* TaNiAl (F-43m, No. 216): HSE06 hybrid DFT calculated bandgap energy 0.2 eV
* YBeAlO4 (Pnma): HSE06 hybrid DFT calculated bandgap energy 6.6 eV
* BaGe2O5 (barium digermanate) (C2/m, No. 12): r2SCAN meta-GGA calculated bandgap energy 2.9 eV
* kyanite-type Al2GeO5 (P-1, No. 2): HSE06 hybrid DFT calculated bandgap energy 6.1 eV
* Mg13Cd7Zn14SnSe35 (P1, No. 1): HSEsol calculated bandgap energy 1.3 eV
* Zn3AlAsSe3 (C2221, No. 20): G0W0 with spin-orbit coupling calculated bandgap energy 2.6 eV
* La4Pd2HfTe8 (I-4, No. 82): HSE06 hybrid DFT calculated bandgap energy 1.2 eV
* Bi7AlSi8O28 (C2, No. 5): B3LYP calculated bandgap energy 4.0 eV